First-principles data

## B2 PtZr
r²SCAN results
interband ε2 at 3 eV: 3.1
interband ε2 at 5 eV: 14

## In4Ba3Ge4 [Immm, no. 71]
r²SCAN results
interband ε2 at 0.5 eV: 41
interband ε2 at 0.75 eV: 37
interband ε2 at 1 eV: 32
interband ε2 at 1.25 eV: 30
interband ε2 at 1.5 eV: 31
interband ε2 at 2 eV: 21

## Sn4Ni [Fddd, no. 70]
r²SCAN results
interband ε2 at 3 eV: 20
interband ε2 at 5 eV: 5.5

## YAu2Sb [I4/mmm]
r²SCAN results
interband ε2 at 3 eV: 11
interband ε2 at 5 eV: 7.1